Simulation summary

Formula & Space group & Method & Remark & ΔHf [eV atom⁻¹] \\
\hline
Ti3MoCo2Si3 & Amm2, #38 & HSE & doubtful: it includes the strain energy of another functional's geometry & -0.65 \\
V3PO7 & R3m, #160 & GGA-PBEsol & - & -2.24 \\